Ba2CeTiO6 (C2/m) by DFT-r2SCAN → hole effective mass at 7° from the a* axis 2.5 m0, effective hole mass along a direction tilted 7° from the c axis 2.7 m0, hole effective mass along b 2.7 m0
ThZn4Ga3 (P4/mmm) by DFT-r2SCAN → N(EF) including spin-orbit coupling 0.19 per eV per atom
paraelectric ISSb (Pnma) by r²SCAN+rVV10 → mean Sb Bader volume 22.9 Å^3, mean S Bader volume 26.2 Å^3, mean I Bader volume 41.1 Å^3
SSbTi2 (R3m) by DFT-r2SCAN → Ti 3d orbital occupancy per atom 3.1, barycentre of the filled part of the Ti 3d band referenced to the Fermi energy -2.53 eV, Sb 5s orbital occupancy per atom 1.6, barycentre of the filled part of the Sb 5s band referenced to the Fermi energy -10.13 eV, Sb 5p orbital occupancy per atom 3.7, barycentre of the filled part of the Sb 5p band referenced to the Fermi energy -3.44 eV
Pt2RhSn2Y3Zn (Amm2) by DFT-r2SCAN → ε″ (interband, 0.5 eV) 44, ε″ (interband, 0.75 eV) 27, ε″ (interband, 1 eV) 20, ε″ (interband, 1.25 eV) 21, ε″ (interband, 1.5 eV) 14, ε″ (interband, 2 eV) 17
Ag3PSe4 (Pmn21) by DFT-r2SCAN → bandgap pressure coefficient αP 24.8 meV/GPa, theoretical band gap volume deformation potential -1.02 eV, theoretical change in the smallest direct energy gap per unit volumetric strain -1.99 eV, bulk modulus of elasticity 41.1 GPa
CrMn2O24P6Ti3 (R3) by r²SCAN+U → P 3p orbital occupancy per atom 1.0, band center ε_3p − E_VBM of occupied P states -7.69 eV, O 2p orbital occupancy per atom 5.0, band center ε_2p − E_VBM of occupied O states -5.46 eV
CaAu7In2Si2 (C2/m) by DFT-r2SCAN → size of the In NMR quadrupolar coupling CQ 329 MHz, highest zero-field quadrupole resonance frequency of the In nuclei 54.7 MHz, Vzz at the Si nucleus 2.21 ×10²¹ V/m², ηQ(Si) 0.56
Y3Ni2Cu (P4/mmm) by DFT-r2SCAN → Y 4d orbital occupancy per atom 2.3, barycentre of the filled part of the Y 4d band referenced to the Fermi energy -2.11 eV, Ni 3d orbital occupancy per atom 8.9, barycentre of the filled part of the Ni 3d band referenced to the Fermi energy -1.84 eV, Cu 3d orbital occupancy per atom 9.7, barycentre of the filled part of the Cu 3d band referenced to the Fermi energy -3.15 eV
C6H12FeN8O8 (P-1) by r²SCAN+rVV10 → DOS effective mass md* of the conduction band 5.1 m0, 300 K effective density of conduction-band states NC 2.9e+20 cm⁻³, splitting between the lowest and second-lowest conduction bands 0.15 eV, hole effective mass mp* 2.9 m0, hole DOS mass mdh 6.5 m0, 300 K effective density of valence-band states NV 4.1e+20 cm⁻³
β-UO2(SO4) (P21/c) by DFT-HSE06 → theoretical band gap 4.17 eV
Pd6ZnAs2 (C2/m) by DFT-r2SCAN → nearest-neighbour Pd–As distance 2.53 Å, nearest-neighbour Pd–Zn distance 2.60 Å